At the MACE-MPA-0 (machine-learned potential) level, AuCuAl (P3m1) shows a V/N of 15 Å³ per atom.
At the r²SCAN level, Li$_{2}$CdSnS$_{3}$Se (#8) shows a V/N of 23 Å³ per atom.